## SnMgSi2O7 (space group C2)
SevenNet-0 (machine-learned potential) results
volume per atom: 11.6 Å^3/atom

## Sc6TeO12 (space group R-3)
DFT (PBEsol) results
photon energy at which the absorption coefficient reaches 10 μm⁻¹: 4.663 eV
reflectance (589 nm): 15.42 %
refractive index at a wavelength of 589 nm: 2.293
extinction coefficient k at 589 nm: 0.000
refractive index at a wavelength of 193 nm: 2.575

## CdAl2O4 (space group Imma)
HSE06 hybrid DFT results
θD^el: 638.0 K

## CoRu3W4 (space group I4/mmm)
DFT (PBEsol) results
volume per atom: 14.1 Å^3/atom